| formula | space group | method | distance to the next valence band [eV] |
|---|---|---|---|
| AgPd₂O₃ | P3̄m1 | r²SCAN | 0.00 |
| Li₃AcP₂ | P3̄m1 | r²SCAN | 0.00 |
| CsMgBr3 | P63/mmc | r2SCAN+rVV10 | 0.14 |
| RaCaCl₄ | P2/c | r2SCAN+rVV10 | 0.00 |
| Zr3Pd3Bi4 | I-43d | r²SCAN | 0.00 |
| Cs2PtSe2 | Immm | r2SCAN+rVV10 | 0.83 |
| Pd(SeO3)2 | P21/c | r²SCAN | 0.13 |
| C₆H₈IN₃O₂ | P1̄ | r2SCAN+rVV10 | 0.03 |
| Na3NdBi2S6 | C2/m | r²SCAN | 0.33 |
| C₁₁H₉F₃N₄O₂ | P1̄ | r2SCAN+rVV10 | 0.02 |
| C₁₂H₁₀Br₂O₆ | P2₁/c | r2SCAN+rVV10 | 0.00 |
| ZnScRhO₄ | Imma | r²SCAN | 0.08 |
| KLiTiSe₃ | C2/c | r2SCAN+rVV10 | 0.42 |
| NaTlCa2F8 | Pmmm | r²SCAN | 0.37 |
| Ba2AgAlS4 | P21/c | r2SCAN+rVV10 | 0.00 |
| CsDySnI₆ | P312 | r2SCAN+rVV10 | 0.78 |
| Y(SeO₃)F | P1̄ | r²SCAN | 0.05 |
| AcP₅ | P2₁/m | r²SCAN | 0.28 |
| FrAcSe2 | R-3m | r2SCAN+rVV10 | 0.00 |
| NaCaBiO₃ | C2/c | r²SCAN | 0.89 |
| Cs3NdAc2Te6 | C2/m | r2SCAN+rVV10 | 0.00 |
| MgAlO(AsO₄) | C2/c | r²SCAN | 0.12 |
| Ca₄Bi₂O | P2₁/m | r2SCAN+rVV10 | 0.07 |
| RbSrYCl6 | P-31c | r2SCAN+rVV10 | 0.00 |
| KLuP₂S₆ | P1̄ | r²SCAN | 0.11 |
| C7H12CuN5S3 | P21/m | r2SCAN+rVV10 | 0.00 |
| C₁₂H₁₇PS₃ | P2₁ | r2SCAN+rVV10 | 0.00 |
| Al₂TeSeCl₂ | Cm | r2SCAN+rVV10 | 0.14 |
| CsLuZnSe₃ | Cmcm | r2SCAN+rVV10 | 0.08 |
| Y₂ZnS₄ | Pnma | r²SCAN | 0.00 |
| ordered CaI₀.₅Br₁.₅ | P3̄m1 | r2SCAN+rVV10 | 0.12 |
| C₁₉H₁₇BrO₂ | P2₁ | r2SCAN+rVV10 | 0.00 |